Calculated properties

Q: What does DFT-r2SCAN give for the hafnium zirconium osmium boride HfZr₈Os₃B₁₂ in Pmm2, #25?
A: The bulk modulus is 238 GPa.

Q: What does UppASD on a fit to orders in HSE06 give for CuFe2O2F4 in P42/mnm (couplings: orders-hse06, transition: Néel, kelvin: 300)?
A: The frequency of the highest-energy spin-wave excitations at 300 K is 29.7 THz, the linewidth of the highest spin-wave mode at T = 300 K is 9.6 THz and the Néel temperature used in the spin-dynamics simulation is 374 K.

Q: What does PBEsol+DMFT at 600 K with a fixed double counting give for Mn3Pd in P63/mmc (double counting: fixed, kelvin: 600)?
A: The spectral weight on magnetic ions normalised to the total at the poorer edge of the DMFT energy gap, assigned 0 if there is no gap or a broad band sets it is 0.00 % and the average long-lived magnetic moment of the Mn atoms from DMFT is 3.70 μB.

Task: estimate the r2SCAN+rVV10 result for Mg2Ga2PN5 in Imm2.
Answer: formation enthalpy -0.8 eV per atom

Q: What does r2SCAN+U give for the barium bismuth cobalt oxide Ba₂BiCoO₅ in P1̄, #2?
A: The maximum local magnetic moment is 2.71 μB, the μ0M is 0.00 T and the energy by which FM order is favored over the best competing order is -7 meV per magnetic atom.

Q: What does r2SCAN+rVV10 give for the molybdenum selenide MoSe in Pnma, #62?
A: The theoretical band gap is 0.0 eV.

Q: What does r2SCAN+rVV10 give for Ge₃SiTe₅ in Cm, #8?
A: The cell volume per atom is 30 Å3/atom.

Q: What does DFT-r2SCAN give for the (331) surface of FeCo3 in Fm-3m?
A: The surface energy per unit area is 2.6 J/m^2.

Q: What does DFT-r2SCAN give for a (103) slab of ruthenium osmium oxide RuOs₂O₆ in P4₂/mnm, #136?
A: The surface energy per unit area is 1.6 J/m^2.

Q: What does DFT-r2SCAN give for the zirconium molybdenum cobalt silicide Zr₃Mo₂Co₂Si₂ in P2₁/m, #11 (remark: the magnetic order is undecided)?
A: The net magnetic moment μ is 0.2 μ_B/atom.

Q: What does DFT-r2SCAN give for the strontium copper carbide SrCuC in P1̄, #2?
A: The density is 5.13 g cm⁻³, the decomposition energy (negative if stable) is 47 meV/atom, the energy of cohesion is 4.51 eV per atom and the N(EF) is 0.22 per eV per atom.

Q: What does the learned potential PET-MAD, at its own relaxed structure and not DFT's give for the silver lanthanum oxide AgLa₃O₅ in Fmm2, #42?
A: The mean atomic volume of the MLFF-optimized structure is 17.52 Å3/atom, the MLFF-predicted E_form after MLFF relaxation is -3.046 eV per atom and the energy relative to competing phases from a machine-learning potential at its own optimized geometries is 72 meV/atom.